Calculated properties

- Nb3RuN4 [P-3m1, #164]: HSE06 calculated electronic band gap 0.0 eV
- Na2Pd3Se4 [Fmmm, #69]: rMS-RPBEl reciprocal of the direction-averaged inverse hole effective mass 0.606 m_e
- BaSrCa2I8 [Immm]: optB88-vdW atomic volume 47 Å^3/atom
- tetragonal LaVO4 [I41/amd]: TM formation energy from the elements -3.1 eV atom⁻¹
- MgZn5O6 [P-3m1, #164]: HSE06 calculated minimum vertical band gap 3.118 eV
- Co2HfSi2 [I4/mmm, #139]: AM05 average DOS within approximately ±0.2 eV of the Fermi level 0.508 states/eV per atom
- Sc2ZrN3 [I4/mmm]: HSE06 lowest zone-center optical phonon frequency (negative if imaginary) 211.3 cm⁻¹
- ZrIrSb [F-43m, #216], biaxially strained by -2.4% in the (001) plane: PBEsol on HSE06 bands + SOC p-type carrier mobility at 300 K (orientational average) 307.8 cm² V⁻¹ s⁻¹, hole mobility at 300 K averaged over directions in the strained plane 318.9 cm² V⁻¹ s⁻¹, hole mobility μ⊥ at 300 K (perpendicular to the strain plane) 285.5 cm² V⁻¹ s⁻¹
- NaSr2SbO [P4/mmm]: HSE06 conduction-band effective mass 0.19 m_e
- FrRuCl2F4 [P-1, #2]: LDA (remark: not the ground state) magnetic moment 0.4 μB/atom
- zinc aluminate spinel [Fd-3m, #227], biaxially strained by -3% in the (110) plane: PBEsol ΔE vs. the undeformed cell 21.95 meV per atom, average of the two in-plane principal stresses (tension taken as positive) -12.61 GPa
- WTiMo2Te8 [Pmm2, #25]: r²SCAN (remark: doubtful: it includes the strain energy of another functional's geometry) formation energy from the elements -0.3 eV atom⁻¹